Calculated properties

r²SCAN run on SnSi5 in P3m1, ε_biax = -1.2% in the (0001) plane finished: strain perpendicular to the (0001) plane = 0.499 %
rev-vdW-DF2 run on InGa3Se4 in Cm, ε_biax = +1.6% in the (100) plane finished: volume per atom = 27 Å3/atom
GGA-PBE run on Pb2HfTiO6 in P4/mmm (remark: doubtful: it includes the strain energy of another functional's geometry) finished: formation energy = -2.4 eV/atom
GGA-PBEsol run on Co2HfGa2 in I4/mmm, -1% [001] uniaxial strain finished: average DOS within approximately ±0.2 eV of the Fermi level = 0.500 states/eV per atom, strain energy = 0.651 meV/atom, uniaxial tensile stress (negative in compression) = -1.419 GPa